Task: estimate the r2SCAN meta-GGA result for Mg diffusion by exchange with a vacancy in Nb₄N₃ (space group I4/mmm, tetragonal) (Nb-site species + V_Nb pair, chemical-potential range cut off by elemental precipitation or spontaneous vacancies, stability against other compounds not imposed) (remark: this method missed its lab check; diffusion in real samples may be far faster).
Answer: Ea for diffusion, equilibrium cv, Nb-rich 5.13 eV and Ea for diffusion, equilibrium cv, N-rich 3.50 eV

Task: estimate the r2SCAN meta-GGA result for Au diffusion by exchange with a vacancy in ScAl (space group Pm3̄m, cubic) (Al-site species + V_Al pair, chemical-potential range cut off by elemental precipitation or spontaneous vacancies, stability against other compounds not imposed) (remark: this method missed its lab check; the whole cell distorts, so it may depend on the cell's size; an upper bound; diffusion in real samples may be far faster).
Answer: Ea for diffusion, equilibrium cv, Sc-rich 3.02 eV and Ea for diffusion, equilibrium cv, Al-rich 4.00 eV

Task: estimate the r2SCAN meta-GGA result for Na migration by the vacancy mechanism in Mo3Si (space group Pm-3n) (on Mo's site, paired with a vacancy of Mo, rich limits set by the pure elements or spontaneous vacancies, ignoring other compounds) (remark: this method missed its lab check; diffusion in real samples may be far faster).
Answer: Ea for diffusion, equilibrium cv, Mo-rich 4.76 eV and Ea for diffusion, equilibrium cv, Si-rich 4.32 eV

Task: estimate the optB86b-vdW on r2SCAN geometries result for Ti diffusion by exchange with a vacancy in Ru₂Al₃ (space group I4/mmm, tetragonal) (Al-site species + V_Al pair, chemical-potential range cut off by elemental precipitation or spontaneous vacancies, stability against other compounds not imposed) (remark: the same calculation in r2SCAN missed its lab check; a lower, disordered structure isn't counted; an upper bound; diffusion in real samples may be far faster).
Answer: Ea for diffusion, equilibrium cv, Ru-rich 2.78 eV and Ea for diffusion, equilibrium cv, Al-rich 3.89 eV

Task: estimate the r2SCAN meta-GGA result for Ni diffusion via vacancies in dinickel silicide (space group Pnma, orthorhombic) (matrix self-diffusion, conventional cell b < a < c, Δμi ≤ 0 and vacancy E_f ≥ 0 as the only bounds on the rich limits, no limits from other compounds) (remark: this method missed its lab check; diffusion in real samples may be far faster).
Answer: Ea for diffusion, equilibrium cv, Ni-rich 2.28 eV and Ea for diffusion, equilibrium cv, Si-rich 1.49 eV

Q: What does r2SCAN meta-GGA give for Ge diffusion by exchange with a vacancy in niobium disilicide (space group P6₂22, hexagonal) (Si-site species + V_Si pair, chemical-potential range cut off by elemental precipitation or spontaneous vacancies, stability against other compounds not imposed) (remark: this method missed its lab check; diffusion in real samples may be far faster)?
A: The Ea for diffusion, equilibrium cv, Nb-rich is 2.28 eV and the Ea for diffusion, equilibrium cv, Si-rich is 3.08 eV.

Task: estimate the RPBE on r2SCAN geometries result for Ir diffusion by exchange with a vacancy in zirconium(IV) carbide (space group Fm3̄m, cubic) (C-site species + V_C pair, chemical-potential range cut off by elemental precipitation or spontaneous vacancies, stability against other compounds not imposed) (remark: the same calculation in r2SCAN missed its lab check; diffusion in real samples may be far faster).
Answer: Ea for diffusion, equilibrium cv, Zr-rich 2.07 eV and Ea for diffusion, equilibrium cv, C-rich 2.95 eV

Task: estimate the RPBE on r2SCAN geometries result for Ge diffusion by exchange with a vacancy in Ti₂AlN (space group P6₃/mmc, hexagonal) (substituting for Al, as a complex with a vacant Al site) (remark: the same calculation in r2SCAN missed its lab check; diffusion in real samples may be far faster).
Answer: activation energy of diffusion with equilibrium vacancies, referenced to bulk Al 3.50 eV

Q: What does optB86b-vdW on r2SCAN geometries give for Cd migration by the vacancy mechanism in NbN (space group P-6m2) (on N's site, paired with a vacancy of N, rich limits set by the pure elements or spontaneous vacancies, ignoring other compounds) (remark: the same calculation in r2SCAN missed its lab check; an upper bound; a structure wasn't relaxed in its final electronic state; diffusion in real samples may be far faster)?
A: The Ea for diffusion, equilibrium cv, Nb-rich is 4.03 eV and the Ea for diffusion, equilibrium cv, N-rich is 6.70 eV.

Task: estimate the optB86b-vdW on r2SCAN geometries result for Nb diffusion by exchange with a vacancy in ruthenium monosilicide (space group Pm3̄m, cubic) (Ru-site species + V_Ru pair, chemical-potential range cut off by elemental precipitation or spontaneous vacancies, stability against other compounds not imposed) (remark: the same calculation in r2SCAN missed its lab check; may not be converged with the cell's size; an upper bound; diffusion in real samples may be far faster).
Answer: Ea for diffusion, equilibrium cv, Ru-rich 4.54 eV and Ea for diffusion, equilibrium cv, Si-rich 3.94 eV

Q: What does PBEsol on r2SCAN geometries give for Li diffusion by exchange with a vacancy in zirconium (space group P6₃/mmc, hexagonal) (substituting for Zr, as a complex with a vacant Zr site) (remark: the same calculation in r2SCAN missed its lab check on differences between solutes)?
A: The Q with thermal equilibrium vacancies is 2.66 eV and the extrinsic diffusion activation energy (fixed vacancy concentration) is 0.48 eV.

Task: estimate the optB86b-vdW on r2SCAN geometries result for In migration by the vacancy mechanism in ZrN (space group Fm-3m) (on N's site, paired with a vacancy of N, rich limits set by the pure elements or spontaneous vacancies, ignoring other compounds) (remark: the same calculation in r2SCAN missed its lab check; diffusion in real samples may be far faster).
Answer: Ea for diffusion, equilibrium cv, Zr-rich 3.00 eV and Ea for diffusion, equilibrium cv, N-rich 5.82 eV